Computed values

formula; space group; system; functional; theoretical largest E_g near the Fermi energy [eV]; theoretical occupied-unoccupied gap [eV]
perovskite ZnGeO3; Pnma, #62; B substitutional on Ge, 12.5% B; OFR2; 1.255; 1.255